CaMgAsI [R-3m] by r2SCAN+rVV10 → average Ca Bader charge 1.48 e, average Mg Bader charge 1.59 e, average As Bader charge -2.32 e, average I Bader charge -0.76 e
PdAu₂Sn₄ [R3̄m] by r2SCAN → average Pd Bader charge -0.57 e, average Au Bader charge -0.87 e, average Sn Bader charge 0.58 e